According to DFT-r2SCAN, ZrB6 in Pm-3m has a formation energy from the elements of -0.1 eV atom⁻¹.
At the DFT-PBE level, LuYCo10 in No. 191 shows a formation energy from the elements of -0.1 eV atom⁻¹.
At the DFT-PBE level, CsZnSb in No. 194 shows a formation energy from the elements of -0.4 eV atom⁻¹.
At the DFT-r2SCAN level, La6Pb2CN in No. 225 shows a formation energy from the elements of -0.8 eV atom⁻¹.